| compound | space group | case | theory | remark | result |
|---|---|---|---|---|---|
| gaseous C6H5F | - | name: fluorobenzene | binary-encounter-Bethe (BEB) theory on Hartree-Fock orbitals with an ωB97M-V threshold | not checked against measurements | electron ionization (EI) cross-section peak energy 82 eV |
| isolated neutral Lu–Pt diatomic system | - | lowest electronic state found, head-on collision, by centre-of-mass energy | scalar-relativistic LDA | not checked against measurements; lacks spin-orbit coupling, which matters here | r_min at 1 eV 1.719 Å; r_min at 3 eV 1.679 Å; r_min at 10 eV 1.577 Å; r_min at 30 eV 1.420 Å; r_min at 100 eV 1.197 Å |
| gas-phase electron-impact dissociative ionization In(CF₃)₂ + e⁻ → CF₃⁺ + In(CF₃) + 2e⁻ | - | - | B2GP-PLYP-D3(BJ)//ωB97X-D3(BJ) | not checked against measurements | minimum energy thermochemically required for the reaction at 0 K 9.81 eV |
| GaN (space group P63mc) doped with 2.7×10²¹ cm⁻³ Si (6.25% of the Ga sublattice) | - | periodic array of neutral dopants, at the undoped r2SCAN lattice, no spin-orbit coupling | TASK on r2SCAN geometries | not checked against measurements | free electrons per dopant 1 |
| zinc indium gallium oxide ZnInGaO₄ | R3m | Be_In center, ordered model, charge -1, Be relaxed off the site, no free-carrier scattering, averaged over directions | PBEsol (partly with r2SCAN force constants) + T-matrix and Boltzmann transport | the same calculation in r2SCAN missed its lab check on dopants that give free carriers; the defect's scattering is probably a little low; the real, disordered material conducts heat much less well | defect concentration for a 10% reduction in lattice thermal conductivity at room temperature 4.3e+19 cm⁻³; defect concentration for a 50% reduction in lattice thermal conductivity at room temperature 8.3e+20 cm⁻³ |
| zinc-blende BP | F-43m | Sb on P's site | DD-RSH-CAM | - | Sb–B nearest-neighbour bond length for charge 0 2.13 Å; Sb off-site displacement, q = 0 0.01 Å |
| gallium arsenide GaAs | - | Cl_As center, charge +2, atom: Ga with 3 As at 2.41 Å and 1 Cl at 2.77 Å, 2.8 Å from the defect | DFT (r2SCAN) | - | QTAIM atomic charge of Ga in the ground state 0.71 e; change in Ga Bader charge relative to the perfect crystal 0.04 e |
| α-quartz SiO₂ | P3₂21 | nearest-neighbor F_O–Ge_Si pair, charge 0, spin 1/2, about C1 symmetry | hybrid DFT (HSE06) | - | total spin-up minus spin-down population of the F atoms 0.00 electrons; total spin-up minus spin-down population of the Ge atoms 0.54 electrons; total spin-up minus spin-down population of the O atoms 0.45 electrons; total spin-up minus spin-down population of the Si atoms 0.01 electrons |
| initially bare monoclinic HfO2(-111), after adsorbing 6.9 HF per nm² | - | 1.31 nm² cell | r2SCAN+rVV10 | a rebuilt layer, which a real surface needn't reach | surface-modification-induced change in vacuum level relative to the electrostatic potential at the slab center 0.42 eV |
| an O vacancy near the interface of Al2O3 on Si(001) | - | 6.7 Å into the amorphous Al2O3 from interface 1, the upper (001) face of Si against Al2O3, at a site bonded to 3 Al | DFT (r2SCAN) | one site in one model; a metastable level in HSE06; includes a wider rearrangement of the stack; not converged with the cell's size; a lower structure may be missing; the same calculation in HSE06 missed its lab check | thermodynamic transition level ε(+2/+1) relative to the Si valence band maximum 0.25 eV |
| CoCp2 adsorbed on hydroxylated α-Al2O3(0001), with 15.3 bridging OH per nm² | - | coverage 0.73 per nm², intact | r2SCAN+rVV10 | - | min. nonbonded d(H···O), H in adsorbate, O in surface 2.22 Å; largest Co-C bond length change, adsorbed minus free molecule 0.071 Å; largest C-C bond length change, adsorbed minus free molecule 0.036 Å |
| Y₃Al₅O₁₂ garnet | - | Siᵢ center, with the pure elements as reservoirs | rev-vdW-DF2 with HSE06 band edges | a lower state may be missing; an unsure finite-size correction; not checked against measurements | defect formation energy E^f for a mid-gap Fermi level 2.96 eV; favored charge state for the Fermi level at the gap center 4 e |
| amorphous TiO2 with 4.1 OH per nm² | - | reaction O-H* + Ru(EtCp)2 → O-Ru(EtCp)* + EtCpH (Ru(EtCp)2 = bis(ethylcyclopentadienyl)ruthenium) at a full inhibitor layer of butylphosphonic acid (bound by BuPO3H2 + OH* → PC4H10O3* + H2O; 3.4 per nm²), 1.46 nm² cell, gas at 10 Pa | transition-state theory on r2SCAN+rVV10 | not checked against measurements; from a constrained structure, not a true saddle; its electronic state is in doubt; one patch of a glass that a learned potential made; with estimated vibrations | log10 of the pre-exponential factor for the reaction from the adsorbed state in s⁻¹ at 250 °C 12.7; decadic logarithm of the rate coefficient in s⁻¹ for reaction out of the adsorbed state at 250 °C -71.2 |
| a-GeS₂ | - | reaction S-S + HF → S-F + H-S of one molecule with one S-S bond, at one 2.02 Å bond picked for a low product and as typical, with the attacked S bonded to 1 S and 1 Ge, and the leaving S to 1 S and 1 Ge at an angle of 105° to the bond | rev-vdW-DF2 on r2SCAN+rVV10 geometries | barely checked against measurements; a learned potential made the glass; probably about 0.2 eV too low, to judge by coupled cluster on molecules | transition-state energy relative to the gas-phase molecule and pristine glass 2.02 eV; activation energy relative to the molecule's lowest-energy state next to the bond 2.38 eV |
| a free-standing (001) film of 6 cation layers cut from polar orthorhombic (Pca21) HfO2 | - | polar axis c, 1×2 cell, with 2 × (OH⁻ added on the positive face and H⁺ added on the negative face), doped with 2 La for Hf and 1 O vacancy per 52 Å² cell, dopants in the middle layers | r2SCAN+rVV10 | not checked against measurements; the doped film is only metastable; sensitive to the arrangement of H; its sign can depend on which middle layer the dopants took | change in E_vac(positive polar face) − E_vac(negative polar face) due to doping -1.53 eV |
| gas-phase dissociative electron attachment e⁻ + MoMeF2 → MoF2⁻ + CH3 | - | - | PBE0-D3(BJ)//ωB97X-D3(BJ) | not checked against measurements; a ground state's spin is unsure | minimum energy thermochemically required for the reaction at 0 K 1.23 eV |
| amorphous In₂O₃ | - | In atom (bonded to 5 O; 2.76 Å from the defect) at interstitial H (charge -1; as H on metal; nearest metals In at 1.8 Å, In at 1.9 Å, In at 2.8 Å, In at 2.9 Å and In at 3.5 Å) | HSE06 on r2SCAN geometries | such values missed their lab check, which had only other elements; a learned potential made the glass; usually not the lowest form at this charge | C_Q (e²qQ/h) of ¹¹⁵In -298 MHz |
| W(CH₃)Br₄* dissociation into WBr₄* and CH₃* on W(110) | - | - | harmonic transition-state theory on r2SCAN+rVV10//rev-vdW-DF2 | the same calculation in rev-vdW-DF2 missed its lab check on barriers; the saddle has no imaginary mode on a rigid slab; a reactant or product has no intact minimum; further bonds break past the saddle | log₁₀(k_−1/s⁻¹), reverse step, per site with θ = 1 for each reacting adsorbate, T = 300 °C 2.8 |
| reaction cyclo[CH2CH2CH2CHCHCH]* → chd* + H* on Ru/Si-terminated CsCl-type RuSi(110) | - | chd: 1,3-cyclohexadiene | harmonic transition-state theory on RPBE//rev-vdW-DF2 | - | log10(kf/s⁻¹) at 200 °C 4.5; log10(kf/s⁻¹) at 300 °C 6.0; log10(kf/s⁻¹) at 400 °C 7.0; log₁₀(k_−1/s⁻¹), reverse step, per site with θ = 1 for each reacting adsorbate, T = 300 °C 6.1 |
| gas-phase dissociation SeMe(NHMe) → Se(NHMe) + CH3 | - | - | ωB97M-V//ωB97X-D3(BJ) | not checked against measurements | bond strength (BDE, 0 K) 2.26 eV |
| Cu | Fm-3m | free-standing 1.86 nm thick (111) film, 9 atomic layers, with 9 N atoms/nm² adsorbed in an ordered layer on the top face | DFT (r2SCAN) | this method missed its lab check on elements' work functions; the adsorbed layer is unstable against desorbing as molecules | WF (avg. of top and bottom faces) 5.75 eV |
| Ir | Fm-3m | free-standing (111) slab, 1.11 nm thick,, 5 atomic layers, with 7.8 H atoms/nm² adsorbed in an ordered layer on the top face | PBEsol on rescaled r2SCAN geometries | this method missed its lab check on elements' work functions | WF (avg. of top and bottom faces) 5.57 eV |
| formation of Rh(NH₂)₂Cl(PF₃)₂ from RhCl(PF₃)₂ and N₂H₄ by gas-phase oxidative addition | - | - | PW6B95-D3(BJ)//ωB97X-D3(BJ) | the same calculation in ωB97M-V missed its lab check on activation energies; a structure keeps a stray imaginary mode | Δ‡H at 298 K (triplet PES, referenced to separated reactants) 142.4 kJ mol⁻¹ |
| vapor-phase elimination of atomic I from FeI(CO)₂ to give Fe(CO)₂ | - | - | B2GP-PLYP-D3(BJ)//ωB97X-D3(BJ) | not checked against measurements; spin-contaminated | bond strength (BDE, 0 K) 2.44 eV |